Calculated properties

α-Al2O3, La-on-Al substitution, q = +1, S = 1/2, approximately C1 symmetry; PBEsol on HSE06 geometries; spin population summed over all Al atoms 0.00 electrons; spin population summed over all La atoms 0.04 electrons; spin population summed over all O atoms 0.96 electrons